Computed values

HSE06 hybrid DFT run on HfO2 (Pca21), Ti migration by the interstitial mechanism, path: the lowest for long-range travel along one line, charge +4 (remark: not checked against measurements) finished: lowest principal value of the saddle's elastic dipole less the ground state's orientation average (positive if it expands the crystal) = -17.0 eV, middle principal value of the saddle's elastic dipole less the ground state's orientation average (positive if it expands the crystal) = -8.4 eV, highest principal value of the saddle's elastic dipole less the ground state's orientation average (positive if it expands the crystal) = 12.7 eV
HSE06 hybrid DFT run on zincblende indium(III) phosphide, V_{In}-mediated Sn_{In} diffusion, path: the lowest for long-range travel, charge -2 (remark: the same calculation in r2SCAN missed its lab check) finished: lowest principal value of the saddle's elastic dipole less the ground state's orientation average (positive if it expands the crystal) = -3.4 eV, middle principal value of the saddle's elastic dipole less the ground state's orientation average (positive if it expands the crystal) = -1.1 eV, highest principal value of the saddle's elastic dipole less the ground state's orientation average (positive if it expands the crystal) = 5.3 eV
DFT (PBEsol) run on Cu2O (Pn-3m), Sn migration by the interstitial mechanism, path: the lowest for long-range travel, charge +2 (remark: a rival form or path lies close; not checked against measurements) finished: lowest principal value of the saddle's elastic dipole less the ground state's orientation average (positive if it expands the crystal) = -10.5 eV, middle principal value of the saddle's elastic dipole less the ground state's orientation average (positive if it expands the crystal) = -9.7 eV, highest principal value of the saddle's elastic dipole less the ground state's orientation average (positive if it expands the crystal) = -2.5 eV
HSE06 hybrid DFT run on beta-carborundum, Au_{i} migration, path: the lowest for long-range travel, charge +1 (remark: not checked against measurements) finished: lowest principal value of the saddle's elastic dipole less the ground state's orientation average (positive if it expands the crystal) = -10.4 eV, middle principal value of the saddle's elastic dipole less the ground state's orientation average (positive if it expands the crystal) = -4.4 eV, highest principal value of the saddle's elastic dipole less the ground state's orientation average (positive if it expands the crystal) = 22.3 eV
DFT (PBEsol) run on rock-salt TiN (Fm-3m), As migration by the vacancy mechanism, path: the lowest for long-range travel, on N's site, paired with a vacancy of N (remark: a rival form or path lies close; not checked against measurements) finished: lowest principal value of the saddle's elastic dipole less the ground state's orientation average (positive if it expands the crystal) = 4.3 eV, middle principal value of the saddle's elastic dipole less the ground state's orientation average (positive if it expands the crystal) = 8.7 eV, highest principal value of the saddle's elastic dipole less the ground state's orientation average (positive if it expands the crystal) = 23.4 eV
HSE06 hybrid DFT run on wurtzite AlN (P63mc), O migration by the interstitial mechanism, path: the lowest for long-range travel within one plane, charge -2 (remark: not checked against measurements) finished: lowest principal value of the saddle's elastic dipole less the ground state's orientation average (positive if it expands the crystal) = -1.7 eV, middle principal value of the saddle's elastic dipole less the ground state's orientation average (positive if it expands the crystal) = 2.9 eV, highest principal value of the saddle's elastic dipole less the ground state's orientation average (positive if it expands the crystal) = 9.3 eV
r2SCAN meta-GGA run on InGaZnO4 (P2/m), Br migration by the interstitial mechanism, with its cations ordered, path: the lowest for long-range travel along one line, charge +1 (remark: a rival form or path lies close; not checked against measurements) finished: lowest principal value of the saddle's elastic dipole less the ground state's orientation average (positive if it expands the crystal) = -15.4 eV, middle principal value of the saddle's elastic dipole less the ground state's orientation average (positive if it expands the crystal) = -2.6 eV, highest principal value of the saddle's elastic dipole less the ground state's orientation average (positive if it expands the crystal) = 5.7 eV
DFT (PBEsol) run on c-indium sesquioxide, Fe_{i} migration, path: the lowest for long-range travel, charge +3 (remark: the supercell may bias an open shell's anisotropy; not checked against measurements) finished: lowest principal value of the saddle's elastic dipole less the ground state's orientation average (positive if it expands the crystal) = -1.4 eV, middle principal value of the saddle's elastic dipole less the ground state's orientation average (positive if it expands the crystal) = 8.5 eV, highest principal value of the saddle's elastic dipole less the ground state's orientation average (positive if it expands the crystal) = 10.5 eV
DFT (PBEsol) run on m-zirconium oxide, V_{Zr}-mediated Sn_{Zr} diffusion, path: the lowest for long-range travel along one line, charge -4 (remark: a rival form or path lies close; not checked against measurements) finished: lowest principal value of the saddle's elastic dipole less the ground state's orientation average (positive if it expands the crystal) = -13.1 eV, middle principal value of the saddle's elastic dipole less the ground state's orientation average (positive if it expands the crystal) = 0.2 eV, highest principal value of the saddle's elastic dipole less the ground state's orientation average (positive if it expands the crystal) = 5.2 eV
HSE06 hybrid DFT run on wurtzite zinc(II) oxide, Hf_{i} migration, path: the lowest for long-range travel within one plane, charge +4 (remark: not checked against measurements) finished: lowest principal value of the saddle's elastic dipole less the ground state's orientation average (positive if it expands the crystal) = -4.2 eV, middle principal value of the saddle's elastic dipole less the ground state's orientation average (positive if it expands the crystal) = 0.3 eV, highest principal value of the saddle's elastic dipole less the ground state's orientation average (positive if it expands the crystal) = 6.5 eV
HSE06 hybrid DFT run on beta-trisilicon tetranitride, Cr_{i} migration, path: the lowest for long-range travel along one line, charge +1 (remark: the supercell may bias an open shell's anisotropy; not checked against measurements) finished: lowest principal value of the saddle's elastic dipole less the ground state's orientation average (positive if it expands the crystal) = -0.5 eV, middle principal value of the saddle's elastic dipole less the ground state's orientation average (positive if it expands the crystal) = 0.4 eV, highest principal value of the saddle's elastic dipole less the ground state's orientation average (positive if it expands the crystal) = 0.4 eV
r2SCAN meta-GGA run on diamond-cubic germanium (Fd-3m, cubic), Li_{i} migration, path: the lowest for long-range travel, charge +1 (remark: this method missed its lab check) finished: lowest principal value of the saddle's elastic dipole less the ground state's orientation average (positive if it expands the crystal) = -0.5 eV, middle principal value of the saddle's elastic dipole less the ground state's orientation average (positive if it expands the crystal) = 2.2 eV, highest principal value of the saddle's elastic dipole less the ground state's orientation average (positive if it expands the crystal) = 2.2 eV